Calculated properties

OH-covered amorphous SiO$_2$ (4.1 nm⁻²), etch step (*O)3Si(OH) + H2O(g) + H2O(g) → (*O)2Si(OH)2 + *OH + H2O(g) (H2O breaking the Si-O back bond, with a second H2O as the proton's relay), at one SiO₄ unit with initial-state Si–O distances of 1.59, 1.61, 1.64 and 1.65 Å, lateral cell area 1.45 nm² by r2SCAN+rVV10 (remark: not checked against measurements; one patch of a glass that a learned potential made; one site of one small amorphous model; the surface is metastable, as it has a lower form) -> co-adsorption energy of both molecules before reaction (negative if bound) -1.36 eV, reaction energy (from the separated reactants to the separated products) -0.98 eV, reaction energy (from the separated reactants to the separated products, at the best site found) -1.27 eV, reaction energy (from the separated reactants to the adsorbed products, before desorption) -1.71 eV
Si(100)-(2×1), with one H on each dimer atom, etch step (*Si)SiF3 + HF(g) + NH3(g) → *SiH + NH3(g) + SiF4(g) (HF breaking the last Si-Si back bond, with NH3 as the proton's relay; once the site has reacted with 2 HF), 1.18 nm² cell by r2SCAN+rVV10 (remark: not checked against measurements) -> co-adsorption energy of both molecules before reaction (negative if bound) -0.99 eV, reaction energy (from the separated reactants to the separated products) -1.50 eV, reaction energy (from the separated reactants to the adsorbed products, before desorption) -1.99 eV, desorption energy of both gaseous products 0.50 eV